Computed values

anatase titanium dioxide (I41/amd, tetragonal), Co_Ti center, charge +2, spin 3/2, about C1 symmetry, nucleus: Co with 6 O at 1.76 to 1.93 Å, part of the defect and with the most spin
functional: DD-PBE0 on HSE06 geometries
remark: transition-metal guests' couplings missed their lab check; a lower, rearranged state exists; the orbital term is left out, and may be large
isotropic HFC a_iso for cobalt-59: -76.0 MHz
b(⁵⁹Co) (defined by A∥ = a + 2b): -36.3 MHz